When a calcium substitutional on lanthanum (next to 4 Pd and 8 Si) in PdLa2Si3 [Fmmm] (1 out of 8) is calculated with SCAN+rVV10, the density of states within about 0.4 eV of the Fermi level is 0.391 states/eV per atom.
We ran DFT-PBEsol on a neutral silver-on-zinc antisite in Zn2Ag3La [P6/mmm] (supercell of 36 atoms) and found that its density of states within about 0.4 eV of the Fermi level is 0.578 states/eV per atom.